First-principles data

crystal, case, method, remark, result
EtCp adsorbed on Al-terminated NiAl(100), -, rev-vdW-DF2, this method missed its lab check, formation energy (against CH4(g) and H2(g)) 4.68 eV
interstitial O near the interface of amorphous HfO2 on amorphous In2O3, "3.1 Å into the amorphous HfO2 from interface 1, bonded to 3 Hf at charge 0, bonded to 3 Hf at charge -2, Fermi level at the VBM of amorphous In2O3, against O2 molecules", r2SCAN meta-GGA, one site in one model; includes a wider rearrangement of the stack; the defect moves or rebonds away from this site; not converged with the cell's size; not checked against measurements, formation energy (charge 0) -0.28 eV
cyclo[CH(O)CHCH2CH2CHCH] adsorbed on Ir(100), -, rev-vdW-DF2, this method missed its lab check, "formation energy (against H2O(g), CH4(g) and H2(g)) 4.32 eV"
atomic H adsorbed on Rh(211) precovered with 1.7 (Cp) per nm², 1.78 nm² cell, optB88-vdW//rev-vdW-DF2, the same calculation in rev-vdW-DF2 missed its lab check on clean surfaces; the search may have missed a lower arrangement of the layer, formation energy (against H2(g)) -0.56 eV